{"compound": "the reaction CH2CH* → C2H2* + H* on Ir(211)", "method": "RPBE//rev-vdW-DF2", "forward barrier E_a,fwd, referenced to the adsorbed reactant [eV]": 0.84}
{"compound": "reaction Co(EtCp)2* → Co(cyclo[C(CHCH3)CHCHCHCH])(EtCp)* + H* on Co(0001)", "method": "r2SCAN+rVV10//rev-vdW-DF2", "remark": "the same calculation in rev-vdW-DF2 missed its lab check", "forward barrier E_a,fwd, referenced to the adsorbed reactant [eV]": 0.67, "apparent activation barrier, referenced to the gas-phase reactant [eV]": -1.17}
{"compound": "*CH₃C(CH₂)CH₂ → *CH₃C(CH)CH₂ + *H over Mo(110)", "method": "rev-vdW-DF2", "remark": "this method missed its lab check", "forward barrier E_a,fwd, referenced to the adsorbed reactant [eV]": 0.52}
{"compound": "surface reaction SiClF₂* → SiF₂* + Cl* on the Ni-terminated δ-Ni₂Si(100) surface (axes b < a < c)", "method": "rev-vdW-DF2", "remark": "this method missed its lab check", "forward barrier E_a,fwd, referenced to the adsorbed reactant [eV]": 0.43}
{"compound": "elementary step Mo(C₆H₆)(NH₃)* → Mo(NH₃)* + C₆H₆* on the Mo/N termination of β-Mo₂N(001)", "method": "r2SCAN+rVV10//rev-vdW-DF2", "remark": "the same calculation in rev-vdW-DF2 missed its lab check; close to its periodic image, so may depend on the cell's size", "forward barrier E_a,fwd, referenced to the adsorbed reactant [eV]": 0.89}
{"compound": "the reaction AlH(dmap)* → AlH* + dmap* on Al-terminated θ-CuAl2(001)", "system": "dmap: 1-dimethylamino-2-propoxide", "method": "r2SCAN+rVV10//rev-vdW-DF2", "remark": "the same calculation in rev-vdW-DF2 missed its lab check; DFT didn't follow the whole path", "forward barrier E_a,fwd, referenced to the adsorbed reactant [eV]": 1.48}
{"compound": "reaction SiCl2OCH(CH2N(CH3)2)(CH3)* → dmap* + SiCl2* on Ni/Si-terminated NiSi(010) (axes b < a < c)", "system": "dmap: 1-dimethylamino-2-propoxide", "method": "RPBE//rev-vdW-DF2", "remark": "the surface itself rearranges", "forward barrier E_a,fwd, referenced to the adsorbed reactant [eV]": 0.83}
{"compound": "*COOH → *COH + *O over Ru(10-11)", "method": "rev-vdW-DF2", "remark": "this method missed its lab check", "forward barrier E_a,fwd, referenced to the adsorbed reactant [eV]": 0.69}
{"compound": "surface decomposition of SiH₂F* to SiHF* + H* on the Si termination of tetragonal-phase MoSi₂(112)", "method": "rev-vdW-DF2", "remark": "this method missed its lab check; the path may rise further; only an estimate, as no saddle converged", "forward barrier E_a,fwd, referenced to the adsorbed reactant [eV]": 0.51}
{"compound": "the reaction Al(C2H5)3I* → Al(C2H5)3* + I* on Al-terminated Al3Ti(110)", "method": "r2SCAN+rVV10//rev-vdW-DF2", "remark": "the same calculation in rev-vdW-DF2 missed its lab check; only an estimate, as no saddle converged; a reactant or product has no intact minimum", "forward barrier E_a,fwd, referenced to the adsorbed reactant [eV]": 0.41}
{"compound": "splitting of CHOH* into co-products CH* and OH* on the (111) face of platinum", "method": "rev-vdW-DF2", "remark": "this method missed its lab check", "forward barrier E_a,fwd, referenced to the adsorbed reactant [eV]": 1.10}
{"compound": "*CHCHO → *CHCO + *H over Rh(211)", "method": "RPBE//rev-vdW-DF2", "forward barrier E_a,fwd, referenced to the adsorbed reactant [eV]": 1.16}
{"compound": "dissociation of adsorbed CH₃CHCH₂ into adsorbed CH₃CCH₂ and H on the Al/Rh-terminated RhAl(110) surface", "method": "optB88-vdW//rev-vdW-DF2", "remark": "the same calculation in rev-vdW-DF2 missed its lab check", "forward barrier E_a,fwd, referenced to the adsorbed reactant [eV]": 0.95, "apparent activation barrier, referenced to the gas-phase reactant [eV]": -0.03}
{"compound": "reaction Co(tmeda)* → Co* + tmeda* on Si-terminated CoSi2(111)", "system": "tmeda: tetramethylethylenediamine", "method": "rev-vdW-DF2", "remark": "this method missed its lab check", "forward barrier E_a,fwd, referenced to the adsorbed reactant [eV]": 0.61}
{"compound": "the reaction AlH(N(CH3)2)* → AlH* + N(CH3)2* on Al-terminated Al3Ta(110)", "method": "RPBE//rev-vdW-DF2", "forward barrier E_a,fwd, referenced to the adsorbed reactant [eV]": 0.98}
{"compound": "Cu(C₂H₅)* → Cu* + C₂H₅* on the Cu(111) surface", "method": "r2SCAN+rVV10//rev-vdW-DF2", "remark": "the same calculation in rev-vdW-DF2 missed its lab check", "forward barrier E_a,fwd, referenced to the adsorbed reactant [eV]": 0.51}
{"compound": "the reaction Ru(dmbd)(CO)2* → Ru(CO)2* + dmbd* on Al-terminated RuAl(100)", "system": "dmbd: 2,3-dimethylbutadiene", "method": "RPBE//rev-vdW-DF2", "remark": "the saddle is mainly another motion than the bond's breaking", "forward barrier E_a,fwd, referenced to the adsorbed reactant [eV]": 0.75}
{"compound": "dissociation of adsorbed CH₃CNCH into adsorbed CH₂CNCH and H on the Al/Ir-terminated IrAl(110) surface", "method": "rev-vdW-DF2", "remark": "this method missed its lab check", "forward barrier E_a,fwd, referenced to the adsorbed reactant [eV]": 1.09}
{"compound": "reaction Ta(HN(CH3)2)(N(CH3)2)2N* → Ta(N(CH3)2)2N* + HN(CH3)2* on N-terminated ε-TaN(10-11)", "method": "rev-vdW-DF2", "remark": "this method missed its lab check", "forward barrier E_a,fwd, referenced to the adsorbed reactant [eV]": 0.80}
{"compound": "the reaction CHNH* → HCN* + H* on Ru/Si-terminated CsCl-type RuSi(110)", "method": "RPBE//rev-vdW-DF2", "forward barrier E_a,fwd, referenced to the adsorbed reactant [eV]": 1.62}
{"compound": "surface decomposition of CH₃CH* to CH₂CH* + H* on the Si termination of tetragonal-phase WSi₂(112)", "method": "rev-vdW-DF2", "remark": "this method missed its lab check; the surface itself rearranges", "forward barrier E_a,fwd, referenced to the adsorbed reactant [eV]": 1.13}
{"compound": "the reaction NH2* → NH* + H* on Si/Ti-terminated C54-TiSi2(131) (axes a < b < c)", "method": "r2SCAN+rVV10//rev-vdW-DF2", "remark": "the same calculation in rev-vdW-DF2 missed its lab check", "forward barrier E_a,fwd, referenced to the adsorbed reactant [eV]": 1.16}
{"compound": "reaction Al(N(CH3)2)(EtCp)* → Al(EtCp)* + N(CH3)2* on Al/Co-terminated CoAl(110)", "method": "r2SCAN+rVV10//rev-vdW-DF2", "remark": "the same calculation in rev-vdW-DF2 missed its lab check; the slab's lower magnetic state isn't used", "forward barrier E_a,fwd, referenced to the adsorbed reactant [eV]": 1.07}
{"compound": "the reaction HCHO* → CH2* + O* on Si-terminated Mo5Si3(110)", "method": "r2SCAN+rVV10//rev-vdW-DF2", "remark": "the same calculation in rev-vdW-DF2 missed its lab check", "forward barrier E_a,fwd, referenced to the adsorbed reactant [eV]": 1.17, "apparent activation barrier, referenced to the gas-phase reactant [eV]": -0.96}
{"compound": "reaction SiH* → H* + Si* on Si-terminated HfSi(210) (axes b < c < a)", "method": "optB88-vdW//rev-vdW-DF2", "remark": "the same calculation in rev-vdW-DF2 missed its lab check", "forward barrier E_a,fwd, referenced to the adsorbed reactant [eV]": 0.39}
{"compound": "reaction Nb(cyclo[CCHCHCHCH])(Cp)* → Nb(Cp)* + cyclo[CCHCHCHCH]* on Si-terminated NbSi2(10-12)", "method": "rev-vdW-DF2", "remark": "this method missed its lab check; the barrier may be far too high, as the path may not begin at the reactant's lowest pose", "forward barrier E_a,fwd, referenced to the adsorbed reactant [eV]": 0.73}
{"compound": "reaction Al(dmap)(CH3)* → Al(CH3)* + dmap* on Ni(111)", "system": "dmap: 1-dimethylamino-2-propoxide", "method": "r2SCAN+rVV10//rev-vdW-DF2", "remark": "the same calculation in rev-vdW-DF2 missed its lab check", "forward barrier E_a,fwd, referenced to the adsorbed reactant [eV]": 0.58}
{"compound": "dissociation of adsorbed CHNH₂ into adsorbed CHNH and H on the Si/Ti-terminated Ti₅Si₃(0001) surface", "method": "RPBE//rev-vdW-DF2", "remark": "the program warned about an electronic state; its magnetic state may differ from rev-vdW-DF2's", "forward barrier E_a,fwd, referenced to the adsorbed reactant [eV]": 1.23}
{"compound": "reaction Ti(N(CH3)2)2(NH2)Cl* → Ti(N(CH3)2)2(NH)Cl* + H* on N/Ti-terminated TiN(100)", "method": "optB88-vdW//rev-vdW-DF2", "remark": "the same calculation in rev-vdW-DF2 missed its lab check", "forward barrier E_a,fwd, referenced to the adsorbed reactant [eV]": 1.22}
{"compound": "reaction ring-C6* → chain-C6* on Al-terminated γ-TiAl(110)", "system": "chain-C6: a chain of bare carbon atoms, ring-C6: a ring of bare carbon atoms", "method": "optB88-vdW//rev-vdW-DF2", "remark": "the same calculation in rev-vdW-DF2 missed its lab check; the surface itself rearranges", "forward barrier E_a,fwd, referenced to the adsorbed reactant [eV]": 0.49}
{"compound": "CH₂CC* ⟶ CHCC* + H* at the Si-terminated (011) facet of PtSi (lattice constants b < a < c)", "method": "rev-vdW-DF2", "remark": "this method missed its lab check; the barrier may be too low, as DFT didn't follow the whole path", "forward barrier E_a,fwd, referenced to the adsorbed reactant [eV]": 1.73}
{"compound": "IrCl(CO)₃* ⟶ Ir(CO)₃* + Cl* at the Si-terminated (011) facet of IrSi (lattice constants b < a < c)", "method": "rev-vdW-DF2", "remark": "this method missed its lab check; it probably has a faster way to split", "forward barrier E_a,fwd, referenced to the adsorbed reactant [eV]": 0.30, "apparent activation barrier, referenced to the gas-phase reactant [eV]": -2.67}